DFT results

| Formula | System | Method | Remark | Reaction energy at infinite separation of the adsorbed species [eV] |
|---|---|---|---|---|
| the reaction HI* + F* → HF* + I* on Rh(111) precovered with 11.9 F per nm² | 1.01 nm² cell | rev-vdW-DF2 | not checked against measurements; an adsorbed state may be short-lived | -2.89 |
| the reaction CH3C(CH)(O)O* + O* → CH3C(C)(O)O* + OH* on Ir(100) | - | RPBE//rev-vdW-DF2 | not checked against measurements | -0.04 |